| Compound | Symmetry | Case | Functional | Remark | Result |
|---|---|---|---|---|---|
| Zn3SSe2 | P31m | - | r2SCAN | - | lattice constant a 6.817 Å; lattice constant c 6.463 Å |
| epsilon-indium monoselenide | - | Pb_Se defect (site 1 of 2), 6.25% Pb doping | r2SCAN+rVV10 | - | lattice constant a 4.002 Å |
| Ca2Cu3ZnGa4 | P-4m2 | Ge substituting for Ga (site 3 of 3), 1 in 16 | r2SCAN | doubtful: the cells may differ in a second way, such as a distortion that only some of them made, so their differences needn't come from the stated change | lattice constant a 4.178 Å; lattice constant c 10.13 Å; mean distance from the doped site to its 5 nearest neighbours 2.468 Å |
| Mn4Fe2GeSi | P-4m2 | Ga substituting for Ge, 1 in 4 | PBEsol | doubtful | lattice constant a 3.945 Å; lattice constant c 5.595 Å; mean distance from the doped site to its 8 nearest neighbours 2.449 Å; change in volume per atom 0.152 % |
| samarium vanadate (SmVO4) | - | slab cut parallel to the (101) plane, approximately 9 Å thick | PBEsol | - | lattice constant a 5.080 Å; lattice constant b 6.712 Å; mean distance to the nearest neighbour 1.806 Å; height between the outermost atoms 8.142 Å |
| Ga3Al4N7 | C2/m | Ge substituting for Al (site 2 of 2), 1 in 16 | r2SCAN | - | lattice constant a 9.256 Å; lattice constant b 4.136 Å; lattice constant c 6.542 Å; mean distance from the doped site to its 6 nearest neighbours 2.083 Å; change in volume per atom 1.284 % |
| Cs2PuO2Br4 | C2/m | - | PBEsol | - | lattice constant a 12.19 Å; lattice constant b 7.896 Å; lattice constant c 6.079 Å; density 4.989 g/cm³; mean distance to the nearest neighbour 2.584 Å; β of the conventional cell 101.5 ° |
| Ta2Sn3S2Se8 | P3m1 | - | r2SCAN+D3(BJ) | - | lattice constant a 3.664 Å; lattice constant c 30.93 Å |
| Y8ZnTe4Se3 | R-3m | - | r2SCAN | - | lattice constant a 8.406 Å; lattice constant c 21.11 Å |
| wurtzite beryllium oxide | P6_3mc | Se_Be defect, 1 in every 36 substituted | r2SCAN | - | lattice constant a 2.720 Å; lattice constant c 4.433 Å; mean distance from the doped site to its 4 nearest neighbours 2.056 Å; change in volume per atom 3.748 % |
| BaRhPdBi2 | P-1 | Sb_Bi defect (5-fold site), 1 in every 12 substituted | r2SCAN | - | lattice constant a 4.911 Å; lattice constant b 4.924 Å; lattice constant c 10.58 Å; mean distance from the doped site to its 5 nearest neighbours 2.673 Å; change in volume per atom -0.595 % |
| Ruddlesden–Popper Sr3Ti2O7 | I4/mmm | As substituting for O (site 2 of 3), 1 in 14 | r2SCAN | - | lattice constant a 3.893 Å; lattice constant c 24.74 Å; mean distance from the doped site to its nearest neighbour 3.111 Å; change in volume per atom 20.46 % |
| ScSe2 | - | Ti_Sc defect in a sheet, 1 in every 12 substituted | HSE06 | - | lattice constant a 3.853 Å; lattice constant b 7.051 Å; height between the outermost atoms 3.411 Å; mean distance from the doped site to its 6 nearest neighbours 2.574 Å; change in area per atom -1.180 % |
| Hf3Zr3TiN7 | I4mm | P_N defect (site 5 of 7), 7.14% P doping | r2SCAN | - | lattice constant a 3.245 Å; lattice constant c 31.96 Å; mean distance from the doped site to its 6 nearest neighbours 2.349 Å; change in volume per atom 4.043 % |
| ZrNb2VN4 | Pmm2 | W_Nb defect (site 1 of 2), 1 in every 8 substituted | r2SCAN | - | lattice constant a 2.967 Å; lattice constant b 5.475 Å; lattice constant c 5.156 Å; mean distance from the doped site to its 6 nearest neighbours 2.192 Å; change in volume per atom -0.403 % |
| Cd4Se3Te | R3m | - | HSE06 | - | lattice constant a 4.418 Å; lattice constant c 43.32 Å; density 5.540 g/cm³; mean distance to the nearest neighbour 2.678 Å; shortest distance between two atoms 2.652 Å |
| Ti3TaNb3C7 | R3m | - | r2SCAN | - | lattice constant a 3.126 Å; lattice constant c 53.48 Å |
| TaRuRhNi | Pmmm | - | r2SCAN | - | lattice constant a 3.669 Å; lattice constant b 3.820 Å; lattice constant c 3.909 Å |
| TiRh5 | Cmmm | - | r2SCAN | - | lattice constant a 3.801 Å; lattice constant b 11.50 Å; lattice constant c 3.815 Å |
| Hf5Fe2Au | I4/mcm | Zr_Hf defect (14-fold site), 1 in every 20 substituted | r2SCAN | - | lattice constant a 7.199 Å; lattice constant c 11.32 Å; mean distance from the doped site to its 14 nearest neighbours 3.012 Å; change in volume per atom 0.182 % |
| calcium selenate (CaSeO4) | Cmce | S_Se defect, 1 in every 4 substituted | HSE06 | - | lattice constant a 7.187 Å; lattice constant b 14.41 Å; lattice constant c 6.345 Å; mean distance from the doped site to its 4 nearest neighbours 1.477 Å; change in volume per atom -2.274 % |
| wurtz-stannite MgCu2SiS4 | - | Ta_Mg defect, 1 in every 4 substituted | HSE06 | - | lattice constant a 7.563 Å; lattice constant b 6.482 Å; lattice constant c 6.188 Å; mean distance from the doped site to its 4 nearest neighbours 2.420 Å; change in volume per atom -0.073 % |
| LaPdGeN | P4/nmm | - | PBEsol | - | lattice constant a 3.929 Å; lattice constant c 8.862 Å; density 8.060 g/cm³; mean distance to the nearest neighbour 2.147 Å; mean distance from Pd to its 8 nearest neighbours 2.622 Å |
| Sr2CrTaO6 | I4/m | Na_Sr defect, 1 in every 8 substituted | r2SCAN | not the ground state | lattice constant a 5.543 Å; lattice constant c 7.867 Å; mean distance from the doped site to its 12 nearest neighbours 2.805 Å; change in volume per atom -1.333 % |
| Ir5Pt | Cmmm | - | r2SCAN | - | lattice constant a 3.855 Å; lattice constant b 11.61 Å; lattice constant c 3.855 Å; density 22.25 g/cm³; mean distance to the nearest neighbour 2.690 Å; shortest distance between two atoms 2.663 Å |
| Sr2Zn2As3 | C2/m | Al_Zn defect (site 1 of 2), 1 in every 12 substituted | r2SCAN | - | lattice constant a 16.21 Å; lattice constant b 4.287 Å; lattice constant c 11.99 Å; mean distance from the doped site to its 4 nearest neighbours 2.513 Å; change in volume per atom 0.374 % |
| La2Ir4CuP3 | P-4m2 | Ca substituting for La, 1 in 6 | r2SCAN | - | lattice constant a 4.132 Å; lattice constant c 9.858 Å; mean distance from the doped site to its 16 nearest neighbours 3.158 Å; change in volume per atom -0.830 % |
| Hf2ZrNbN4 | R-3m | Sc_Zr defect, 1 in every 4 substituted | r2SCAN | - | lattice constant a 3.195 Å; lattice constant c 31.12 Å; mean distance from the doped site to its 6 nearest neighbours 2.284 Å; change in volume per atom -0.419 % |
| Sr4TiCoO8 | Cmmm | - | r2SCAN | - | lattice constant a 5.401 Å; lattice constant b 12.51 Å; lattice constant c 5.389 Å |
| monoclinic strontium orthosilicate | - | K_Sr defect (8-fold site), 1 in every 8 substituted | r2SCAN | - | lattice constant a 5.720 Å; lattice constant b 7.144 Å; lattice constant c 11.14 Å; mean distance from the doped site to its 8 nearest neighbours 2.723 Å; change in volume per atom 2.364 % |
| SnPt3S2Se6 | - | 2D sheet | HSE06 | - | lattice constant a 3.682 Å; lattice constant b 12.70 Å; height between the outermost atoms 3.096 Å |
| CoAlSi | P2_1/m | Cu_Co defect, 1 in every 12 substituted | r2SCAN | - | lattice constant a 4.569 Å; lattice constant b 3.836 Å; lattice constant c 4.851 Å; mean distance from the doped site to its 10 nearest neighbours 2.475 Å; change in volume per atom 0.384 % |